DFT results

crystal & case & functional & shortest Nb-Cl distance (center to ligand) [Å] & longest Nb-Cl distance (center to ligand) [Å] & Nb-N distance [Å] & smallest Cl-Nb-Cl angle [degrees] & largest Cl-Nb-Cl angle [degrees] & smallest Cl-Nb-N angle [degrees] \\
\hline
gaseous NbCl4(NEtMe)⁻ & doublet, anion of: tetrachloro(ethylmethylamido)niobium & ωB97X-D3(BJ) & 2.376 & 2.429 & 1.934 & 88 & 170 & 95 \\